DFT results

formula  symmetry  case  functional  energy of formation [eV per atom]  measured
MoPI  P63mc  sheet, 1 layer  PBE+D3(BJ)  0.11  -
α-tin monoxide  No. 129  -  LDA  -1.53  formation enthalpy = -280.7 kJ/mol (298 K)
ordered Ga0.2Al0.2In0.6Sb  No. 8  -  PBE+D4  -0.07  -
ordered InP0.2As0.8  No. 160  -  r²SCAN  -0.38  -